{"compound": "rhombohedral germanium monosulfide (GeS)", "space_group": "No. 160", "method": "PBEsol", "remark": "without LO-TO splitting", "highest optical phonon frequency at Γ [cm-1]": 160}
{"compound": "BN", "system": "sheet, -1.5% biaxial strain in its plane", "method": "PBE", "elastic strain energy [meV per atom]": 15.14, "mean in-plane 2D stress (positive = tensile) [N/m]": -5.742}
{"compound": "Pt2GeSi", "space_group": "Pmma", "method": "PET-OMat-S (machine-learned potential)", "minimum optical phonon frequency ω_min at the Γ point (imaginary modes negative) [cm-1]": 39.77}
{"compound": "α-sodium aluminate", "space_group": "No. 166", "system": "biaxially strained by +2.4% in the (0001) plane", "method": "GLLB-SC", "conduction-band effective mass [m_e]": 0.44}
{"compound": "MgZnO2", "space_group": "Pmc21", "system": "+1.6% uniaxial strain along [100], other dimensions held", "method": "PBEsol", "average nearest-neighbor distance ⟨d_NN⟩ [Å]": 1.979, "smallest first-neighbour distance of oxygen [Å]": 1.975, "longest center-to-vertex distance in the O coordination polyhedron [Å]": 1.997}
{"compound": "monoclinic Al1 B1 N1 P1", "space_group": "No. 8", "method": "r²SCAN+rVV10", "mean density of states in a window of roughly ±0.2 eV centred on E_F [states/eV per atom]": 0.088}
{"compound": "cubic RuNiAl2 intermetallic", "space_group": "No. 225", "method": "MACE-MPA-0 (machine-learned potential)", "minimum optical phonon frequency ω_min at the Γ point (imaginary modes negative) [cm-1]": 212.6}
{"compound": "tetragonal Ge1 Mg1 O2", "space_group": "No. 99", "method": "GLLB-SC", "directionally averaged hole effective mass (harmonic mean) [m_e]": 1.700}
{"compound": "tetragonal Fe4Co3Pt intermetallic", "space_group": "No. 123", "method": "PBEsol", "net spin moment [Bohr magnetons per atom]": 2.06}
{"compound": "monoclinic Fe1 H4 Mn1 O4", "space_group": "No. 10", "method": "HSE06", "remark": "not the ground state", "net spin moment [Bohr magnetons per atom]": 0.90}
{"compound": "Ba2HfRuO6", "space_group": "P4/mmm", "system": "+1.6% biaxial strain in the (001) plane, other dimensions held", "method": "LDA", "remark": "not the ground state", "mean density of states in a window of roughly ±0.2 eV centred on E_F [states/eV per atom]": 0.520, "maximum atom-resolved spin moment [μ_B]": 0.001}
{"compound": "tetragonal lead copper oxide PbCu2O2", "space_group": "No. 141", "method": "SevenNet-l3i5 (machine-learned potential)", "remark": "without LO-TO splitting", "highest optical phonon frequency at Γ [cm-1]": 591}